{"formula": "monoclinic AuAl", "sg": "P21/m, no. 11", "case": "C at a vacancy of Au near Au on Al's site, replacing one 2e Al atom whose nearest neighbor is Au at 2.61 Å, cell with β = 92°", "xc": "RPBE", "remark": "not checked against measurements; a lower pair with a displaced host atom isn't counted; may depend on the cell's size", "ΔE_f relative to the most stable C site (Au-rich limit set by E_f = 0 for a native defect) [eV]": 0.05, "ΔE_f relative to the most stable C site (Al-rich limit set by E_f = 0 for a native defect) [eV]": 1.77, "formation energy above that of the most favorable C site, for chemical potentials at the middle of their allowed range [eV]": 0.91}
{"formula": "Al3Hf", "sg": "I4/mmm", "case": "interstitial C next to a vacancy of Hf, D022 structure", "xc": "DFT-PBEsol", "remark": "not checked against measurements; probably only metastable against splitting into two defects", "ΔE_f relative to the most stable C site (Al-rich limit set by E_f = 0 for a native defect) [eV]": 0.84, "ΔE_f relative to the most stable C site (Hf-rich limit set by E_f = 0 for a native defect) [eV]": 3.06, "formation energy above that of the most favorable C site, for chemical potentials at the middle of their allowed range [eV]": 1.95}
{"formula": "Al3Ti", "sg": "I4/mmm", "case": "interstitial C next to a vacancy of Al, vacancy on the 4d Al site, D022 structure", "xc": "DFT-r2SCAN", "remark": "not checked against measurements", "ΔE_f relative to the most stable C site (Al-rich limit set by E_f = 0 for a native defect) [eV]": 2.45, "ΔE_f relative to the most stable C site (Ti-rich limit set by E_f = 0 for a native defect) [eV]": 1.79, "formation energy above that of the most favorable C site, for chemical potentials at the middle of their allowed range [eV]": 2.12}
{"formula": "trigonal Cu2Al3", "sg": "P-3m1, no. 164", "case": "V_Al-C_i complex, Al(1a) vacancy", "xc": "DFT-r2SCAN", "remark": "not checked against measurements; a lower pair with a displaced host atom isn't counted; only metastable, as the same atoms are lower as a pair", "ΔE_f relative to the most stable C site (Cu-rich limit set by E_f = 0 for a native defect) [eV]": 1.82, "ΔE_f relative to the most stable C site (Al-rich limit set by E_f = 0 for a native defect) [eV]": 2.61, "formation energy above that of the most favorable C site, for chemical potentials at the middle of their allowed range [eV]": 2.21}